Formula  Symmetry  Method  Remark  Result  observed
strontium hafnium sulfide  No. 62  r2SCAN+rVV10  -  effective hole mass mh* along the direction of largest mass 1.65 m0; energy separation between the highest and second-highest valence bands at the VBM k-point 0.23 eV; smallest splitting between the lowest and next conduction bands near the conduction band minimum 0.13 eV; minimum VB1–VB2 splitting over states near the VBM 0.06 eV; energy separation between the CBM and the opposite-spin conduction band edge 0.00 eV; absolute VBM offset between spin channels 0.00 eV  -
orthorhombic barium titanate  -  r2SCAN meta-GGA  -  formation enthalpy -3.41 eV per atom  BaTiO3 (P4mm): formation enthalpy = -1653 kJ/mol (298 K)
Hf2SbN2  No. 139  DFT (PBE)  -  magnetic moment 0.00 μB/atom  -
La3YSi4  Amm2  r2SCAN meta-GGA  -  magnetic moment 0.00 μB/atom  -
BiBaPo2Te  No. 129  rev-vdW-DF2  -  V/N 37.6 Å^3/atom  -
Ta2NaKO6  No. 160  HSE06 hybrid DFT  -  computed smallest direct gap 3.75 eV  -
Os2LaGeSi  No. 107  r2SCAN+rVV10  -  density 11.32 g/cm³; E_hull (compound itself excluded from the hull) 27 meV atom⁻¹; E_coh per atom 6.67 eV per atom; density of states at the Fermi level 0.46 per eV per atom  -
OsKAs  No. 129  r2SCAN+rVV10  -  computed electronic band gap 0.00 eV  -
IrF4  Fdd2  optB86b-vdW  -  largest atomic magnetic moment 0.44 Bohr magnetons; net magnetization 0.18 T; spin polarization ratio at the Fermi energy (absolute value) 100 %; magnetic energy difference ΔE = E_other − EFM (lowest-energy other order) 17 meV per magnetic atom  -
PbYH  No. 187  r2SCAN, intrinsic part, bands filled at 300 K  -  σSH (r2SCAN) 293 ħ/e S/cm; SHC for spin along the spin-current direction (r2SCAN) 232 ħ/e S/cm  -
Cd5Se4I2  No. 164  optB86b-vdW  -  density 5.41 g/cm³; E_hull (compound itself excluded from the hull) 161 meV atom⁻¹; density of states at the Fermi level 0.29 per eV per atom  -
V2Pb2BaO8  No. 166  r2SCAN, averaged at 300 K  -  ⟨mh*⟩ 1.48 m0  -
Sn2NaBr5  No. 11  HSE06 hybrid DFT  -  computed smallest direct gap 3.04 eV  -
Ca2HgGa  Fm-3m  DFT (PBEsol)  -  electron-phonon-coupling-weighted log-average phonon energy 7.8 meV; London magnetic penetration depth of the defect-free crystal 40 nm; ξ_clean 1905 nm; λ × mean-squared phonon energy 63 meV²  -
SrTa2Cl12  I-42d  r2SCAN+rVV10  -  pressure coefficient of the mean refractive index 73.67 10⁻³ per GPa; max. stress optical coefficient (SOC) 30.37 per TPa; highest AO figure of merit for longitudinal acoustic waves 128.3 10⁻¹⁵ s³/kg; max. Brillouin FOM (n⁷p²/ρv) 983.8 10⁻⁹ m² s/kg  -
Sr3Ra  No. 194  r2SCAN meta-GGA  -  V/N 61.1 Å^3/atom  -
PtS  P42/mmc  HSE06 hybrid DFT  -  magnetic moment 0.00 μB/atom  -
YRa2SbO6  No. 225  r2SCAN meta-GGA  -  magnetic moment 0.00 μB/atom  -
Hf3Ba5Sb2O15  No. 12  an independent-particle absorption spectrum (r2SCAN, shifted to HSE06's gap)  -  optical birefringence at 589 nm 0.035; refractive index n (λ = 589 nm) 2.13; computed absorption onset relative to the band gap 0.33 eV  -
Sn2Hg2Sr  No. 139  r2SCAN meta-GGA  -  formation enthalpy -0.33 eV per atom  -
rubidium pyroselenite  No. 1  r2SCAN meta-GGA  -  formation enthalpy -1.34 eV per atom  -
Ga4Er  No. 65  r2SCAN meta-GGA  4f levels left out  computed electronic band gap 0.00 eV  -
NaTaB2O6  No. 163  HSE06 hybrid DFT  -  computed smallest direct gap 5.82 eV; computed band gap in the presence of spin-orbit coupling 5.53 eV  -
In3FeO6  No. 206  r2SCAN+U  -  electron effective mass in the lightest direction 0.27 m0; m*e along the heaviest axis 0.27 m0; electron DOS mass 0.27 m0; splitting between the lowest and next conduction bands at the conduction band minimum 0.62 eV; smallest splitting between the lowest and next conduction bands near the conduction band minimum 0.53 eV; energy separation between the CBM and the opposite-spin conduction band edge 0.00 eV  -